r2SCAN+rVV10 predicts that bis(ethylbenzene)molybdenum adsorbed on TiN(111), with a full layer of O in the places of the next N, and H on one O in three (1.62 nm² cell) has a shortest H–O distance between the molecule and the surface (H in the molecule, O in the surface) of 2.11 angstrom and a sum of the Bader net atomic charges over the adsorbed molecule of 0.24 e.
r2SCAN+rVV10 predicts that dicarbonyl(cyclopentadienyl)cobalt adsorbed on a full inhibitor layer of acetic acid (bound by AcOH + OH* → C2H3O2* + H2O; 0.7 per nm²) on methylated amorphous SiO2 (a model of SiOCH), with 2.8 Si-CH3 and 1.4 OH per nm² (1.45 nm² cell) (remark: one patch of a glass that a learned potential made; the slab may have a lower form) has a shortest H–O distance between the molecule and the surface (H in the molecule, O in the surface) of 2.43 angstrom, a h(Co) of the precursor above the uppermost heavy atom of the unperturbed layer of -1.5 angstrom and a sum of the Bader net atomic charges over the adsorbed molecule of 0.02 e.